a free-standing (111) film of 5 cation layers cut from cubic P-43m ZrO2, at +3% biaxial strain, bare, held to its symmetry
functional: r2SCAN+rVV10
remark: not checked against measurements
in-plane stress along the 7.43 Å cell edge in the bulk crystal at the same strain (tensile positive): 7.71 GPa
σyy of the identically strained bulk (in-plane y ⊥ 7.43 Å lattice vector, tensile > 0): 7.71 GPa
magnitude of the in-plane shear stress along the 7.43 Å cell edge in the bulk crystal at the same strain: 0.00 GPa